Computed values

Crystal	Symmetry	Functional	Density-of-states mass of the electrons [mₑ]	Density-of-states mass of the holes [mₑ]	Mean hole mass [mₑ]	Electrons' least distance to the next band, among the states near their edge [eV]	Electron mass in the lightest direction [mₑ]	Electron mass in the heaviest direction [mₑ]
orthorhombic Cu2HgSiS4	Pmn2_1	a calculation of effective masses (r2SCAN on HSE06+D3's structure, without spin-orbit coupling)	0.24	1.34	1.11	0.49	0.19	0.37